First-principles data

compound & space group & method & result \\
\hline
hexagonal BaMgGe & P63/mmc & DFT (r2SCAN) & distance between the nearest magnesium and germanium atoms 2.73 Å; distance between the nearest barium and magnesium atoms 3.63 Å \\
tetragonal BeCdSn2As4 & I-4 & hybrid DFT (HSE06) & calculated band gap 0.8 eV \\
MgAm2VO6 & C2/m & r2SCAN+U & me* at 12° from the (100) plane normal 2.6 m_e; effective electron mass in the b direction 6.8 m_e; effective mass mn* for electrons 12° away from the c axis 8.4 m_e \\
rhombohedral Tl2AgScCl6 & R-3 & r2SCAN+rVV10 shifted to the HSE06 gap & static refractive index n(0) 1.96; ε_inf 3.86; 589 nm refractive index 2.01; Δn(λ → ∞) 0.029; double refraction for 589 nm light 0.032; Abbe coefficient 27 \\
orthorhombic La3Ru2In2 & Pnma & DFT (r2SCAN) & volume 25 Å^3/atom \\
Y2PtIn8 & P4/mmm & DFT (r2SCAN) & volume 24 Å^3/atom \\
VMnRu2 & Fm-3m & r2SCAN + spin-orbit coupling & spin part of the magnetisation 0.89 T \\
Li2LaNpF8 & I-4 & r2SCAN+U & enthalpy of formation -3.9 eV/atom \\
orthorhombic Y6SbP4 & Cmcm & DFT (r2SCAN) & mean energy of the filled phosphorus 3p states measured from the Fermi level -3.07 eV \\
monoclinic CdPu2O8 & C2/m & DFT (r2SCAN) & net magnetic moment μ 0.0 Bohr magnetons per atom \\
cubic Ra2SrRuO6 & Fm-3m & DFT (r2SCAN) & N_6d(EF) of Ra in states/(eV·Ra atom) 0.11; N_4d(EF) of Sr in states/(eV·Sr atom) 0.087; N_4d(EF) of Ru in states/(eV·Ru atom) 2.21; N_2p(EF) of O in states/(eV·O atom) 0.48 \\
tetragonal Ni2IrZnB & P4/mmm & DFT (r2SCAN) & real permittivity ε′ at 633 nm -4.7; imaginary permittivity ε″ at 633 nm 21 \\